First-principles data

compound & space group & system & theory & remark & result \\
\hline
monoclinic Al3ScN4 & Cm & at 300 K & r2SCAN meta-GGA & - & κL along a 76 W/m-K; κ_lat (b axis) 110 W/m-K; c-axis lattice thermal conductivity 73 W/m-K \\
tetragonal In2CdGeN4 & I-42m & at 300 K & r2SCAN meta-GGA & - & lattice component of thermal conductivity (κl) 36 W/m-K; isotopically pure lattice thermal conductivity 38 W/m-K; polycrystalline lattice thermal conductivity (100 nm grain size) 13 W/m-K; phonon thermal diffusivity 16 mm²/s; CV per unit volume 2.20 MJ/(m³ K); heat-capacity-weighted anharmonic phonon linewidth as a percentage of frequency 0.54 \\
trigonal GaLaTeO6 & P-31c & at 600 K & r2SCAN meta-GGA & - & κL along a 3.9 W/m-K; κ_lat (b axis) 3.9 W/m-K; c-axis lattice thermal conductivity 3.0 W/m-K \\
rhombohedral IrMnS3 & R-3 & at 600 K & r2SCAN meta-GGA & metallic, and in good metals electrons carry most of the heat; the lattice part leaves out scattering by electrons, so may be too high & κL along a 3.8 W/m-K; κ_lat (b axis) 3.8 W/m-K; c-axis lattice thermal conductivity 2.3 W/m-K \\
trigonal TlAs2O6 & P-31m & at 300 K & r2SCAN meta-GGA & - & κL along a 8.1 W/m-K; κ_lat (b axis) 8.1 W/m-K; c-axis lattice thermal conductivity 0.87 W/m-K \\
orthorhombic SnCd2As4 & Pnma & at 300 K & r2SCAN+rVV10 & - & κL along a 2.1 W/m-K; κ_lat (b axis) 3.2 W/m-K; c-axis lattice thermal conductivity 2.6 W/m-K \\
O3-type CrKO2 & - & at 300 K & r2SCAN+U & - & lattice component of thermal conductivity (κl) 23 W/m-K; isotopically pure lattice thermal conductivity 23 W/m-K; polycrystalline lattice thermal conductivity (100 nm grain size) 16 W/m-K; phonon thermal diffusivity 8.4 mm²/s; CV per unit volume 2.71 MJ/(m³ K); heat-capacity-weighted anharmonic phonon linewidth as a percentage of frequency 0.82 \\
rhombohedral SnIn2SrO6 & R-3 & at 600 K & r2SCAN meta-GGA & - & κL along a 5.0 W/m-K; κ_lat (b axis) 5.0 W/m-K; c-axis lattice thermal conductivity 2.1 W/m-K \\